{"compound": "In3GeN", "space_group": "Pm-3m, No. 221", "system": "at 12 GPa", "method": "LDA", "average volume per atom [Å³/atom]": 17.3}
{"compound": "ordered Hf0.5Zr0.5IrCoTl", "space_group": "P-4m2, No. 115", "method": "MACE-MPA-0 (machine-learned potential)", "lowest zone-center optical phonon frequency (negative if imaginary) [cm⁻¹]": 64.56}